First-principles data

Crystal & Symmetry & System & Method & Theoretical band gap [eV] \\
\hline
Hg1 Se3 Zn2 & Immm, No. 71 & - & vdW-DF-cx & 0.00 \\
Ga1 In3 P3 Sb1 & R3m, No. 160 & -1.5% biaxial strain in the (0001) plane & HSE & 0.83 \\